{"compound": "MgCl2·2H2O", "space_group": "C2/m", "method": "r²SCAN+D3", "crystallographic density D_x [g/cm3]": 1.99, "energy relative to competing phases [meV/atom]": -5}
{"compound": "Cs2NaAlSb2", "space_group": "#72", "method": "r2SCAN", "crystallographic density D_x [g/cm3]": 4.12, "energy relative to competing phases [meV/atom]": -64, "atomisation energy per atom [eV atom⁻¹]": 2.49}
{"compound": "Li6NBr3", "space_group": "#225", "method": "PBE", "crystallographic density D_x [g/cm3]": 2.68, "energy relative to competing phases [meV/atom]": 59, "atomisation energy per atom [eV atom⁻¹]": 2.96}
{"compound": "NbMn3B4", "space_group": "#6", "method": "r2SCAN", "crystallographic density D_x [g/cm3]": 6.61, "atomisation energy per atom [eV atom⁻¹]": 5.58, "DOS at the Fermi level [per eV per atom]": 0.358}